Computed values

[r2SCAN meta-GGA] monoclinic HgCu2SiSe2S2 (C2), temperature: 600, carriers: electrons, doping: 19: polar phonon's effective energy = 16 meV, longitudinal modulus, as AMSET was given it = 110 GPa
[phonons at Γ and the response to a field (r2SCAN+rVV10)] β-As2Te3: polar phonon's effective energy = 19 meV
[phonons at Γ and the response to a field (r2SCAN+rVV10)] orthorhombic ZnBaS2 (Pnma): polar phonon's effective energy = 25 meV
[r2SCAN meta-GGA] ZnIn2SnO6 (R3), temperature: 300, carriers: holes, doping: 19: polar phonon's effective energy = 61 meV, longitudinal modulus, as AMSET was given it = 249 GPa
[phonons at Γ and the response to a field (r2SCAN)] tetragonal CaSr2BN3 (P4/mmm): polar phonon's effective energy = 40 meV
[phonons at Γ and the response to a field (r2SCAN+U+rVV10)] CuVO4 (Imma): polar phonon's effective energy = 44 meV
[r2SCAN meta-GGA] tetragonal ZnBaAsF (P4/nmm), temperature: 300, carriers: electrons, doping: 19: polar phonon's effective energy = 28 meV, longitudinal modulus, as AMSET was given it = 95 GPa
[phonons at Γ and the response to a field (r2SCAN+rVV10)] monoclinic SnBa2Te3 (C2/c): polar phonon's effective energy = 12 meV
[phonons at Γ and the response to a field (r2SCAN)] orthorhombic WBa2O5 (Pnma): polar phonon's effective energy = 54 meV
[r2SCAN meta-GGA] cubic Zn4OS3 (P-43m), temperature: 300, carriers: holes, doping: 19: polar phonon's effective energy = 47 meV, longitudinal modulus, as AMSET was given it = 140 GPa
[r2SCAN meta-GGA] α-LiAlO2 (R-3m), temperature: 300, carriers: electrons, doping: 19: polar phonon's effective energy = 92 meV, longitudinal modulus, as AMSET was given it = 308 GPa
[phonons at Γ and the response to a field (r2SCAN+U)] orthorhombic SnTiO4 (Cmmm): polar phonon's effective energy = 77 meV
[r2SCAN meta-GGA] tetragonal Ga2GeTe (I-42d), temperature: 900, carriers: electrons, doping: 19: polar phonon's effective energy = 22 meV, longitudinal modulus, as AMSET was given it = 98 GPa
[r2SCAN meta-GGA] monoclinic BiCa2F (P21/c), temperature: 900, carriers: electrons, doping: 19: polar phonon's effective energy = 23 meV, longitudinal modulus, as AMSET was given it = 74 GPa
[phonons at Γ and the response to a field (r2SCAN+rVV10)] trigonal Bi4GeTe7 (P-3m1): polar phonon's effective energy = 15 meV